Simulation summary

crystal  symmetry  system  theory  remark  result  measured
CH3C(C)CH adsorbed on Ru(10-15)  -  -  rev-vdW-DF2  -  net QTAIM charge on the adsorbate -0.76 e; Δφ on adsorption at 1.35 nm² per adsorbate -0.25 eV; ω<sub>max</sub> of the adsorbate (harmonic) 3017 cm⁻¹  -
aqueous Si–N bond cleavage by H2O, assisted by H<sub>3</sub>PO<sub>4</sub>, in the hydrogen-rich nitride or polysilazane cluster model SiH<sub>3</sub>-NHSiH<sub>3</sub>  -  microsolvated by 3 extra waters, 1 mol/L etchant, associative route  ωB97M-V/C-PCM//B3LYP-D4  this method missed its lab check; ωB97M-V's Si-N barriers are far below those from measured etch rates  overall free-energy barrier ΔG‡ (25 °C, largest climb from the reactants or any earlier minimum) 56.0 kJ/mol; log10 of the pseudo-first-order Eyring rate constant per bond in s⁻¹ at 25 °C and 1 mol/L etchant 3.0  -
hydrogenated amorphous SiC with 42 atomic percent hydrogen (simulated as Si<sub>40</sub>C<sub>44</sub>H<sub>60</sub>)  -  one triplet O2 molecule, passing through the bottleneck of one cell (ring of 9 Si and 9 C), centred 1.66 Å from the nearest atom of the undeformed glass, tightest contact O to H at 1.87 Å  r²SCAN+rVV10  not checked against measurements; the glass is a bond-switching model; the search can miss sites where the gas takes an electron or reacts  percolation barrier for permeation through the glass, measured from the free gas 1.50 eV; diffusion barrier (highest point on the lowest-barrier path through the glass, relative to the lowest-energy site) 1.66 eV; zero-point contribution to the permeation barrier 0.05 eV  -
amorphous SiO2 with one OH group to six Si (modelled as Si36O75H6)  -  reaction Si-OH + NH3 → Si-NH2 + H2O of one molecule with one Si-OH bond, at one 1.61 Å bond picked as typical, with the attacked Si bonded to 4 O, and the leaving O to 1 H and 1 Si at an angle of 119° to the bond  r²SCAN+rVV10  the glass is a bond-switching model  zero-point vibrational energy correction for the pre-reactive complex with respect to the separated molecule and glass 0.15 eV; zero-point energy correction to the transition-state energy relative to the free gas and the empty glass 0.04 eV; ZPVE correction to the reaction energy (free molecule and guest-free glass as reactants, by-product released to the gas phase) -0.03 eV  -
bare monoclinic ZrO2(-111)  -  Mo atom (in ClMoO2; bonded to 2 O and Cl, and to 2 O of the surface) of the adsorbed product of the step MoO2Cl2 → MoO2Cl* + Cl*, coverage 0.75 per nm²  r²SCAN on r²SCAN+rVV10 geometries  the product may have lower forms  ground-state partial charge on Mo from Bader analysis 2.60 e  -
ordered ZrSb<sub>0.5</sub>P<sub>0.5</sub>  P6<sub>3</sub>/mmc  DFT-r2SCAN optimised crystal structure  PBEsol  -  mean Fermi velocity v<sub>F</sub> 4.63 ×10⁵ m/s  -
a-InGaZnO (In:Ga:Zn = 2:2:1)  -  O atom (bonded to 1 In, 2 Ga and 1 Zn at 1.87 to 2.43 Å), undefected host, quenched structure no. 6  LAK on r²SCAN geometries  such values missed their lab check; a learned potential made the glass; the sign means little, as η is near 1  C_Q(¹⁷O) -3.31 MHz  -
SiO<sub>2</sub> (amorphous, dried, strained exposed Si, 1.4 free OH/nm²)  -  Si2H6 adsorbed, A = 1.45 nm² per cell  transition-state theory on r²SCAN+rVV10  not checked against measurements; a lower, reacted state exists; one patch of a glass that a learned potential made; the slab has a lower form  k<sub>B</sub> T² d ln k<sub>des</sub>/dT for molecular desorption at 250 °C 0.39 eV; log10 of the desorption prefactor of the molecularly adsorbed species in s⁻¹ at 250 °C 15.6; common logarithm of k<sub>des</sub> in s⁻¹ for the molecularly adsorbed species leaving intact at 150 °C 11.0; common logarithm of k<sub>des</sub> in s⁻¹ for the molecularly adsorbed species leaving intact at 250 °C 11.9; common logarithm of k<sub>des</sub> in s⁻¹ for the molecularly adsorbed species leaving intact at 350 °C 12.5; common logarithm of k<sub>des</sub> in s⁻¹ for the molecularly adsorbed species leaving intact at 450 °C 12.9  -
the gas-phase dissociative electron attachment e⁻ + SeMe(SiH3) → Se(SiH3)⁻ + CH3  -  -  B2GP-PLYP-D3(BJ)//ωB97X-D3(BJ)  not checked against measurements  thermochemical threshold at 0 K -0.01 eV  -
OH⁻ formation via the gas-phase ion-pair process Cd(OH) + e → OH⁻ + Cd⁺ + e  -  -  B2GP-PLYP-D3(BJ)//ωB97X-D3(BJ)  not checked against measurements  thermochemical threshold at 0 K 8.43 eV  -
amorphous InGaZnO<sub>4</sub>  -  O atom (bonded to 2 In and 2 Zn; to 1 In and 2 Zn without the defect; 2.72 Å from the defect) at interstitial H (charge -1; as a hydroxyl; nearest metals Zn at 2.1 Å, Ga at 2.4 Å, In at 2.5 Å, Zn at 2.6 Å and Zn at 2.7 Å)  LAK on r²SCAN geometries  such values missed their lab check; a learned potential made the glass; metals trap two of the electrons, and in HSE06 such forms are almost never as stable as charge +1; includes a lasting rearrangement of the glass  C_Q(¹⁷O) 2.49 MHz  -
amorphous MoO<sub>3</sub> with an OH density of 4.1 nm⁻², as a model of native Mo oxide  -  reaction Ru(tmm)(CO)3 → Ru(tmm)(CO)2* + CO (Ru(tmm)(CO)3 = tricarbonyl(trimethylenemethane)ruthenium) at a full inhibitor layer of acetic acid (bound by AcOH + OH* → C2H3O2* + H2O; 4.1 per nm²), less one molecule per cell,, A = 1.46 nm², P = 10 Pa  transition-state theory on optB88-vdW//r²SCAN+rVV10  not checked against measurements; a structure isn't fully relaxed; from a constrained structure, not a true saddle; one patch of a glass that a learned potential made; the reference layer relaxed to a lower form; the separated products may be too high; with estimated vibrations  log10 of the site-normalised net rate (s⁻¹) at 150 °C, parallel reactions not considered -12.4; log10 of the site-normalised net rate (s⁻¹) at 250 °C, parallel reactions not considered -10.1; log10 of the site-normalised net rate (s⁻¹) at 350 °C, parallel reactions not considered -8.5  -
wurtzite cadmium selenide  P6<sub>3</sub>mc  substitutional silicon impurity at the selenium site  HSE06  spin-orbit coupling matters here, and is left out; a charge may not be stable  transition level ε(4+/3+) measured from the VBM 0.34 eV; transition level ε(4+/3+) measured down from the CBM 1.24 eV; transition level ε(3+/2+) measured from the VBM 0.37 eV; transition level ε(3+/2+) measured down from the CBM 1.21 eV  -
clean W(110) surface  -  reaction Ru(acac)2(CO)2 → C12H13O6Ru* + H* (by C-H scission; Ru(acac)2(CO)2 = bis(acetylacetonato)dicarbonylruthenium), A = 1.48 nm² per cell  rev-vdW-DF2//r²SCAN+rVV10  r2SCAN+rVV10 missed its lab check on barriers; a lower path may exist; crowded by its periodic images; the adsorbed molecule has a nearly broken bond  surface reaction barrier starting from the adsorbed state 1.52 eV  -
aqueous cleavage of the Si-H bond of Si(OSiH3)3-H (a cluster model of silicon's native oxide) by F⁻  -  microsolvated by 3 extra waters, 1 mol/L etchant, associative route  PBE0-D3(BJ)/SMD//B3LYP-D4  this method missed its lab check; the change with temperature is unreliable  log10 of the pseudo-first-order Eyring rate constant per bond in s⁻¹ at 80 °C and 1 mol/L etchant 0.0  -
reaction cyclo[C(CHC)CHCHCHCH]* → CHCHCHC(CH)CHC* on Rh(111) precovered with 4.0 CO per nm²  -  in-plane cell area 1.01 nm²  RPBE//rev-vdW-DF2  not checked against measurements  reaction energy E<sub>rxn</sub>, non-interacting separate adsorbates 0.78 eV  -
amorphous oxide of In and Zn in the atomic ratio 2:1  -  In atom (bonded to 5 O; to 6 O without the defect; 3.79 Å from the defect) at interstitial H (charge -1; as a hydroxyl; nearest metals Zn at 2.5 Å, Zn at 2.6 Å, In at 2.6 Å, In at 2.6 Å and In at 2.8 Å)  LAK on r²SCAN geometries  such values missed their lab check, which had only other elements; a learned potential made the glass; it may ionize in a larger cell; metals trap two of the electrons, and in HSE06 such forms are almost never as stable as charge +1; includes a lasting rearrangement of the glass  ¹¹⁵In quadrupolar coupling constant C_Q 225 MHz  -
gaseous SiCl2(NEtMe)⁻  -  singlet, anion of: dichloro(ethylmethylamido)silicon  ωB97X-D3(BJ)  -  shortest center-to-ligand Si-Cl distance 2.225 Å; longest centre–ligand distance r<sub>max</sub>(Si–Cl) 2.248 Å; Si–N interatomic distance 1.764 Å; angle subtended at Si by two Cl atoms 94 deg; smallest Cl–Si–N valence angle 98 deg; largest Cl–Si–N bond angle 99 deg  -
pristine RuAl (110) facet  -  surface Ru atom (bonded to H, 6 Al and 4 Ru; level with the adsorbate-free surface's top heavy atom; one of 2 alike) beside intact adsorbed Ti(NMe2)4, coverage 1.00 × 10¹⁴ cm⁻²  r²SCAN ΔSCF on r²SCAN+rVV10 geometries  its lab check passed, but had no case like this; its calibration, in a metal, may not carry over  Ru 3d5/2 binding energy (referenced to the Fermi level, calibrated to one measured line) 278.52 eV  -
clean Si(001)-2×1  -  band of the symmetric B-H stretch of BH2 bonded to two Ge (one mode per cell) at the reacting site after the step BH3(g) → BH2* + H* (at the two atoms of one dimer (bare Ge and bare Ge)), 2.4 nm² cell  rev-vdW-DF2  the product may have lower forms  average length of the stretching bonds 1.206 Å  -
rhodium silicide  P2<sub>1</sub>3  Rh-rich by 0.2 at.%  PBEsol + transition-state theory with r²SCAN vibrations  the same calculation in r2SCAN missed its lab check on diffusion in compounds; a lower path may exist  E<sub>a</sub> of the net-transport (non-tracer) diffusivity of Rh at 300 °C 1.11 eV; log₁₀ of the Rh diffusivity for net mass transport (not the tracer diffusivity) in cm²/s at 100 °C -21.7; log₁₀ of the Rh diffusivity for net mass transport (not the tracer diffusivity) in cm²/s at 300 °C -16.5; log₁₀ of the Rh diffusivity for net mass transport (not the tracer diffusivity) in cm²/s at 400 °C -15.0  -
regular O atom near the interface of amorphous Al2O3 on β-Ga2O3(-201)  -  3.4 Å into the amorphous Al2O3 from interface 2, total charge +1, reaction: O-H → H on another O, sought towards the channel's middle  HISS + transition-state theory with a kT/h prefactor  one path at one site in one model; the products have a lower arrangement; not checked against measurements  log10(k<sub>rev</sub>/s⁻¹) with zero-point energy correction at 125 °C 8.9; log10(k<sub>rev</sub>/s⁻¹) with zero-point energy correction at 400 °C 10.7  -
zirconium trialuminide(103)  I4/mmm  outer planes as cut: Al/Al/Al/Al at depths of 0.0/0.4/0.8/1.2 Å, number 1 by rising energy of 2 such terminations, which differ deeper down, axes: 4.0 × 4.0 × 17.3 Å  RPBE//rev-vdW-DF2  not checked against measurements  electron work function 4.2 eV  ZrAl3 (phase not stated): work function = 3.31 eV (1400 K, approximate)
OH-terminated monoclinic HfO<sub>2</sub>(-111) (2.3 terminal and 2.3 bridging OH nm⁻²)  -  (dimethylamino)trimethylsilane adsorbed, A = 1.31 nm² per cell  ωB97M-V//r²SCAN+rVV10  not checked against measurements  molecular adsorption energy (negative if bound) -1.33 eV  -
germanium-I  -  hydrogen in an interstitial position, energetically preferred configuration in each charge state  HSE06  -  ε(+1/-1) − E<sub>VBM</sub> at ΔV/V = -1.5% (hydrostatic) 0.422 eV; ε(+1/-1) − E<sub>VBM</sub> at ΔV/V = +1.5% (hydrostatic) 0.477 eV; charge transition level ε(+1/-1) relative to the VBM at -2% biaxial strain in the (001) plane, most favorable defect orientation 0.297 eV; charge transition level ε(+1/-1) relative to the VBM at +2% biaxial strain in the (001) plane, most favorable defect orientation 0.315 eV; CTL (+1/-1) from the valence band edge at -1% strain, [110] uniaxial loading, most favourable orientation 0.377 eV; CTL (+1/-1) from the valence band edge at +1% strain, [110] uniaxial loading, most favourable orientation 0.425 eV  -
the reaction CH3C(CH)OH* → CH2C(CH)OH* + H* on Pt(111)  -  -  harmonic transition-state theory on optB88-vdW//rev-vdW-DF2  the same calculation in rev-vdW-DF2 missed its lab check on barriers  200 °C forward rate constant, log10(k/s⁻¹) 3.2; 300 °C forward rate constant, log10(k/s⁻¹) 4.9; 400 °C forward rate constant, log10(k/s⁻¹) 6.1; log10 of the reverse rate constant in s⁻¹ at 300 °C, per site at unit coverages 5.1  -
gas-phase ion-pair formation e⁻ + Zn(MeCp) → Zn⁺ + MeCp⁻ + e⁻  -  -  PBE0-D3(BJ)//ωB97X-D3(BJ)  not checked against measurements  thermochemical threshold at 0 K 8.33 eV  -
vapor-phase ligand metathesis of TaF<sub>5</sub> with Zn(C<sub>2</sub>H<sub>5</sub>)<sub>2</sub> giving Ta(C<sub>2</sub>H<sub>5</sub>)F<sub>4</sub> and Zn(C<sub>2</sub>H<sub>5</sub>)F  -  -  r²SCAN-D4//ωB97X-D3(BJ)  not checked against measurements  298 K reaction enthalpy 45.7 kJ/mol  -
the gas-phase dissociative ionization e⁻ + AlMe3(py) → AlMe2(py) + CH3⁺ + 2 e⁻  -  py: pyridine  PBE0-D3(BJ)//ωB97X-D3(BJ)  not checked against measurements  thermochemical threshold at 0 K 12.96 eV  -
SiCl3I adsorbed on Si-terminated tetragonal WSi2(112)  -  -  detailed balance with unit sticking on r²SCAN+rVV10//rev-vdW-DF2  the same calculation in rev-vdW-DF2 missed its lab check on binding energies  log₁₀ of the desorption rate coefficient in s⁻¹ at 200 °C 11.6; log₁₀ of the desorption rate coefficient in s⁻¹ at 300 °C 12.4; log₁₀ of the desorption rate coefficient in s⁻¹ at 400 °C 12.9  -
Mo on Ta's site in amorphous Ta4N5  -  mean over sites  PBEsol on r²SCAN geometries  not checked against measurements; a learned potential made the glass; the electronic state varies in some hops; sites were chosen for an easy hop of the host's atom  migration barrier into a neighboring Ta vacancy 1.03 eV; activation energy of the vacancy hop relative to that of Ta itself (difference in barriers minus vacancy binding) 0.39 eV  -
gas-phase reaction WF6(NH3) → WF6 + NH3  -  -  PBE0-D3(BJ)  -  W-N bond length to the leaving ligand in the reactant 2.268 Å; total bond order to the leaving ligand (Wiberg-Mayer analysis) 0.45; relaxed bond stiffness (inverse compliance) of the bond being cleaved 125 N/m; Bader charge of the leaving ligand in the reactant 0.22 e; vertical electronic dissociation energy (unrelaxed fragments) 160 kJ/mol  -